Task: estimate the r2SCAN, against HSE06's band edges result for Ga at an interstitial site (Ga(i)) in wurtzite silicon carbide.
Answer: deepest defect energy level (above the VBM or below the CBM, whichever is closer) 1.32 eV